trigonal Ru-Rh-Co compound RuRh2Co3 (P3m1, trigonal) was studied in MACE-MPA-0 (machine-learned potential), where its softest optical mode frequency at q = 0 (negative if unstable) equals 73.21 cm^-1.

A 2D form of titanium tin sulfide TiSnS4 (biaxially strained in plane by -1.5%) was studied in revPBE (remark: doubtful), where its WF equals 6.22 eV.

Within DFT-PBEsol, orthorhombic Cd-In compound Cd3In (Immm, orthorhombic) (under uniaxial strain of +0.8% in the [100] direction) is found to have a maximum first-shell bond length around indium of 3.231 Å and a mean lateral strain ε_lat of -0.226 %.

rhombohedral Co-Cu compound CoCu (R-3m, rhombohedral) was studied in WC, where its softest optical mode frequency at q = 0 (negative if unstable) equals 131.1 cm^-1.

orthorhombic PbSnSbCl (Amm2, orthorhombic) was studied in DFT-PBEsol, where its density of states within about 0.2 eV of the Fermi energy equals 0.328 states/eV per atom and its Fermi velocity averaged over the Fermi surface equals 7.044 10⁵ m/s.

Within rev-vdW-DF2, monoclinic cobalt copper telluride CoCuTe3 (C2/m, monoclinic) (biaxial ε_∥ = -2%, (001) plane) is found to have an a of 6.574 Å, a lattice parameter b of 3.800 Å, a cell length c of 17.49 Å, a mass per unit volume of 7.744 g/cm³, a mean nearest-neighbour distance of 2.561 Å and a min. Co–1NN distance of 2.322 Å.

Within DFT-PBEsol, orthorhombic Ag-Cu-Al compound AgCuAl2 (Pmm2, orthorhombic) is found to have an a of 2.862 Å, a lattice parameter b of 4.190 Å, a cell length c of 4.923 Å, a mass per unit volume of 6.339 g/cm³ and a mean nearest-neighbour distance of 2.647 Å.

monoclinic Ti3SiO8 (P2/m, monoclinic) (biaxial ε_∥ = -3.6%, (001) plane) was studied in DFT-PBEsol, where its volume per atom equals 9.4 Å³ per atom.

Within DFT-PBE, cubic cesium lithium indium bromide Cs2LiInBr6 (Fm-3m, cubic) (external pressure of 1.5 GPa) is found to have a volume per atom of 32.1 Å³ per atom.

Within SevenNet-0 (machine-learned potential), rhombohedral titanium niobium nitride Ti3Nb2N5 (R-3m, rhombohedral) is found to have a bulk modulus B_0 of 269 GPa.

MgS (P63mc) was studied in DFT-r2SCAN, where its m_h* (harmonic average over directions) equals 0.821 m_e.

orthorhombic LiMnGe2O6 (C222, orthorhombic) was studied in PBE+U, where its maximum local spin moment equals 3.780 μ_B.

tetragonal Sc2BiO4Cl (P4/mmm, tetragonal) was studied in rev-vdW-DF2, where its volume per atom equals 17.8 Å³ per atom.

rutile NiF2 (P4_2/mnm, tetragonal) (under uniaxial strain of -0.8% in the [110] direction) was studied in PET-OMat-S (machine-learned potential), where its strain energy E_s equals 0.424 meV atom⁻¹ and its σ_uniaxial (tensile > 0) equals -1.478 GPa.

LiOH (P4/nmm) was studied in r²SCAN+D4, where its electron band mass equals 0.67 m_e.

Within BLYP, rhombohedral mercury zinc selenide Hg4ZnSe5 (R3m, rhombohedral) is found to have a volume per atom of 30.1 Å³ per atom.